formula  space group  method  result  lab value
BiGdO8Sr4  P2/m  r2SCAN shifted to the HSE06 gap  long-wavelength limit of the optical refractive index n∞ 2.12; optical dielectric constant 4.48; refractive index at a wavelength of 589 nm 1.97; long-wavelength Δn 0.186; 589 nm birefringence 0.350; threshold energy for direct absorption of 1 per micrometer 1.38 eV  -
BaAgTeF  P4/nmm  r2SCAN+rVV10 shifted to the HSE06 gap  long-wavelength limit of the optical refractive index n∞ 2.45; optical dielectric constant 6.00; refractive index at a wavelength of 589 nm 2.65; long-wavelength Δn 0.068; 589 nm birefringence 0.116; threshold energy for direct absorption of 1 per micrometer 2.57 eV  -
BaNi3O14P4  P21/c  r2SCAN+U shifted to the HSE06 gap  long-wavelength limit of the optical refractive index n∞ 1.70; optical dielectric constant 2.89; refractive index at a wavelength of 589 nm 1.72; long-wavelength Δn 0.019; 589 nm birefringence 0.019; Abbe value 65  -
BaCuSe2TeY  Cmcm  r2SCAN+rVV10 shifted to the HSE06 gap  long-wavelength limit of the optical refractive index n∞ 2.61; optical dielectric constant 6.82; refractive index at a wavelength of 589 nm 2.87; long-wavelength Δn 0.103; 589 nm birefringence 0.126; threshold energy for direct absorption of 1 per micrometer 2.29 eV  -
AgCr2KO7  Pnma  r2SCAN shifted to the HSE06 gap  long-wavelength limit of the optical refractive index n∞ 2.26; optical dielectric constant 5.13; refractive index at a wavelength of 589 nm 2.62; long-wavelength Δn 0.497; 589 nm birefringence 1.068; threshold energy for direct absorption of 1 per micrometer 2.50 eV  -
Br6Cs2SnTl2  C2/m  r2SCAN+rVV10 shifted to the HSE06 gap  long-wavelength limit of the optical refractive index n∞ 2.01; optical dielectric constant 4.04; refractive index at a wavelength of 589 nm 2.12; long-wavelength Δn 0.077; 589 nm birefringence 0.115; Abbe value 12  -
Na6CuF12  R-3  r2SCAN shifted to the HSE06 gap  long-wavelength limit of the optical refractive index n∞ 1.50; optical dielectric constant 2.25; refractive index at a wavelength of 589 nm 1.55; long-wavelength Δn 0.017; 589 nm birefringence 0.017; Abbe value 14  -
Bi2GeSr5  Pnma  r2SCAN shifted to the HSE06 gap with spin–orbit coupling  long-wavelength limit of the optical refractive index n∞ 3.57; optical dielectric constant 12.7; refractive index at a wavelength of 589 nm 3.69; long-wavelength Δn 0.034; 589 nm birefringence 0.188; threshold energy for direct absorption of 1 per micrometer 0.56 eV  -
Cs2HfO12W3  C2  r2SCAN shifted to the HSE06 gap  long-wavelength limit of the optical refractive index n∞ 2.04; optical dielectric constant 4.15; refractive index at a wavelength of 589 nm 2.10; long-wavelength Δn 0.091; 589 nm birefringence 0.102; Abbe value 25  -
La2OS2  Cmc21  r2SCAN shifted to the HSE06 gap  long-wavelength limit of the optical refractive index n∞ 2.34; optical dielectric constant 5.49; refractive index at a wavelength of 589 nm 2.46; long-wavelength Δn 0.052; 589 nm birefringence 0.051; Abbe value 16  -
GeLiO4Sc  Pnma  r2SCAN shifted to the HSE06 gap  long-wavelength limit of the optical refractive index n∞ 1.81; optical dielectric constant 3.29; refractive index at a wavelength of 589 nm 1.84; long-wavelength Δn 0.028; 589 nm birefringence 0.029; Abbe value 46  -
CaCuAsO4  Imma  r2SCAN shifted to the HSE06 gap  long-wavelength limit of the optical refractive index n∞ 1.93; optical dielectric constant 3.71; refractive index at a wavelength of 589 nm 1.98; long-wavelength Δn 0.102; 589 nm birefringence 0.147; Abbe value 22  -
CeLi2MnS4  Imma  r2SCAN shifted to the HSE06 gap  long-wavelength limit of the optical refractive index n∞ 2.68; optical dielectric constant 7.19; refractive index at a wavelength of 589 nm 2.84; long-wavelength Δn 0.156; 589 nm birefringence 0.717; threshold energy for direct absorption of 1 per micrometer 1.35 eV  -
As2MnO6  P-31m  r2SCAN+U shifted to the HSE06 gap  long-wavelength limit of the optical refractive index n∞ 1.90; optical dielectric constant 3.62; refractive index at a wavelength of 589 nm 1.93; long-wavelength Δn 0.062; 589 nm birefringence 0.064; Abbe value 44  -
O6TlUV  C2  r2SCAN shifted to the HSE06 gap  long-wavelength limit of the optical refractive index n∞ 1.94; optical dielectric constant 3.78; refractive index at a wavelength of 589 nm 2.00; long-wavelength Δn 0.154; 589 nm birefringence 0.157; Abbe value 24  -
Ba2Br6Mn  P21/c  r2SCAN+U+rVV10 shifted to the HSE06 gap  long-wavelength limit of the optical refractive index n∞ 1.88; optical dielectric constant 3.53; refractive index at a wavelength of 589 nm 1.92; long-wavelength Δn 0.019; 589 nm birefringence 0.020; Abbe value 32  -
N5TbY4  I4/mmm  r2SCAN shifted to the HSE06 gap  long-wavelength limit of the optical refractive index n∞ 2.95; optical dielectric constant 8.67; refractive index at a wavelength of 589 nm 2.99; long-wavelength Δn 0.005; 589 nm birefringence 0.011; threshold energy for direct absorption of 1 per micrometer 1.38 eV  -
BaCsO4P  P21/m  r2SCAN shifted to the HSE06 gap  long-wavelength limit of the optical refractive index n∞ 1.62; optical dielectric constant 2.61; refractive index at a wavelength of 589 nm 1.63; long-wavelength Δn 0.016; 589 nm birefringence 0.017; Abbe value 63  -
Pb3CdSe4  R-3m  r2SCAN shifted to the HSE06 gap with spin–orbit coupling  long-wavelength limit of the optical refractive index n∞ 4.20; optical dielectric constant 17.7; refractive index at a wavelength of 589 nm 4.88; long-wavelength Δn 0.119; 589 nm birefringence 0.220; threshold energy for direct absorption of 1 per micrometer 0.82 eV  -
F9K3Na2Ti  P-3m1  r2SCAN shifted to the HSE06 gap  long-wavelength limit of the optical refractive index n∞ 1.44; optical dielectric constant 2.07; refractive index at a wavelength of 589 nm 1.45; long-wavelength Δn 0.009; 589 nm birefringence 0.010; Abbe value 61  -
Cl6Cs2SnZn  Fm-3m  r2SCAN+rVV10 shifted to the HSE06 gap  long-wavelength limit of the optical refractive index n∞ 1.97; optical dielectric constant 3.86; refractive index at a wavelength of 589 nm 2.06; Abbe value 12; threshold energy for direct absorption of 1 per micrometer 3.49 eV; computed absorption threshold measured from the band-gap energy 0.82 eV  -
C9H10NO12Tb  P-1  r2SCAN+rVV10 shifted to the HSE06 gap  long-wavelength limit of the optical refractive index n∞ 1.69; optical dielectric constant 2.84; refractive index at a wavelength of 589 nm 1.72; long-wavelength Δn 0.198; 589 nm birefringence 0.223; Abbe value 31  -
Ba2CaF14FeV2  C2/c  r2SCAN+U shifted to the HSE06 gap  long-wavelength limit of the optical refractive index n∞ 1.56; optical dielectric constant 2.45; refractive index at a wavelength of 589 nm 1.59; long-wavelength Δn 0.007; 589 nm birefringence 0.013; threshold energy for direct absorption of 1 per micrometer 2.47 eV  -
CsRbPb2F6  Amm2  r2SCAN shifted to the HSE06 gap  long-wavelength limit of the optical refractive index n∞ 1.65; optical dielectric constant 2.74; refractive index at a wavelength of 589 nm 1.68; long-wavelength Δn 0.017; 589 nm birefringence 0.021; Abbe value 31  -
CuVS2  P63/mmc  r2SCAN shifted to the HSE06 gap  long-wavelength limit of the optical refractive index n∞ 4.04; optical dielectric constant 16.3; refractive index at a wavelength of 589 nm 3.25; long-wavelength Δn 0.671; 589 nm birefringence 1.033; threshold energy for direct absorption of 1 per micrometer 0.62 eV  -
Ca3Fe2O6  I4/mmm  r2SCAN+U shifted to the HSE06 gap  long-wavelength limit of the optical refractive index n∞ 2.04; optical dielectric constant 4.16; refractive index at a wavelength of 589 nm 2.12; long-wavelength Δn 0.081; 589 nm birefringence 0.109; Abbe value 18  Ca3Fe2O6 (monoclinic): size of the birefringence 0.017 (at 589 nm, approximate)
O8STi3  P1  r2SCAN+U shifted to the HSE06 gap  long-wavelength limit of the optical refractive index n∞ 2.08; optical dielectric constant 4.31; refractive index at a wavelength of 589 nm 2.15; long-wavelength Δn 0.171; 589 nm birefringence 0.195; Abbe value 19  -
WTe2 (tungsten(IV) telluride)  P-6m2  r2SCAN+rVV10 shifted to the HSE06 gap  long-wavelength limit of the optical refractive index n∞ 3.69; optical dielectric constant 13.6; refractive index at a wavelength of 589 nm 4.51; long-wavelength Δn 0.792; 589 nm birefringence 1.277; threshold energy for direct absorption of 1 per micrometer 1.39 eV  -
Fe2NiO8P2  P21  r2SCAN+U shifted to the HSE06 gap  long-wavelength limit of the optical refractive index n∞ 1.75; optical dielectric constant 3.07; refractive index at a wavelength of 589 nm 1.78; long-wavelength Δn 0.043; 589 nm birefringence 0.044; Abbe value 45  -
C8H7BrO4  P21/c  r2SCAN+rVV10 shifted to the HSE06 gap  long-wavelength limit of the optical refractive index n∞ 1.85; optical dielectric constant 3.41; refractive index at a wavelength of 589 nm 1.97; long-wavelength Δn 0.511; 589 nm birefringence 0.692; Abbe value 6.4  -
CsErS4Si  P212121  r2SCAN+rVV10 shifted to the HSE06 gap  long-wavelength limit of the optical refractive index n∞ 2.14; optical dielectric constant 4.58; refractive index at a wavelength of 589 nm 2.21; long-wavelength Δn 0.063; 589 nm birefringence 0.077; Abbe value 22  -
C24H44Cu2O10  P-1  r2SCAN+rVV10 shifted to the HSE06 gap  long-wavelength limit of the optical refractive index n∞ 1.53; optical dielectric constant 2.34; refractive index at a wavelength of 589 nm 1.54; long-wavelength Δn 0.029; 589 nm birefringence 0.028; Abbe value 51  -